When Cr(OH)F2·H2O (space group Cmc2_1, #36) is calculated with r²SCAN+U+rVV10, the formation energy is -1.9 eV/atom.

When BaU2O7 (space group I4/mmm, #139) is calculated with DFT-r2SCAN, the volume is 15 Å³/atom.

We ran PBEsol+DMFT at 600 K, paramagnetic on corundum-type Cr2O3 (double counting: following, kelvin: 600) and found that its gap of the paramagnet by DMFT is 2.3 eV, its paramagnet's largest lasting local moment along one axis by DMFT is 2.9 μB and its largest instantaneous local moment along one axis by DMFT is 3.05 μB. Experimentally, Cr2O3 (R-3c) has a band gap of 3.35 eV.

We ran r²SCAN+rVV10 on CsSrF3 (space group Pnma, #62) and found that its formation energy is -3.7 eV/atom.

We ran r²SCANh on Lu2MgSnO6 (space group R3) and found that its calculated least direct gap is 5.13 eV and its density is 8.00 g/cm³.

When Na2LuBiO4 (space group I-4m2, #119) is calculated with DFT-HSE06, the net magnetic moment is 0.0 μB/atom.

We ran r²SCAN+rVV10 on Cs2CaScI6 (space group Imm2, #44) (remark: the crystal is unstable) and found that its energy to give off solid I is 1.99 eV per I atom.

We ran DFT-r2SCAN on CsKAs2O6 (space group P2_1, #4) and found that its density is 3.56 g/cm³, its energy above competing phases is 10 meV/atom and its cohesive energy is 4.09 eV/atom.